DFT results

Calculations on MnCuInAl intermetallic [P4mm, No. 99] with DFT (LDA) (remark: doubtful: it includes the strain energy of another functional's geometry) yield an E<sub>f</sub> of 0.05 eV atom⁻¹.

Calculations on potassium lanthanum titanium oxide (KLaTi<sub>2</sub>O<sub>6</sub>) [Pmm2, No. 25] with SevenNet-0 (machine-learned potential) yield a modulus of rigidity (Hill average) of 68.39 GPa, a polycrystalline Young's modulus (Hill) of 170.6 GPa, a VRH Poisson's ratio of 0.247, an isotropic aggregate V<sub>P</sub> of 6.402 km/s, a polycrystalline transverse sound velocity of 3.712 km/s and a Debye temperature from elastic constants of 530.3 K.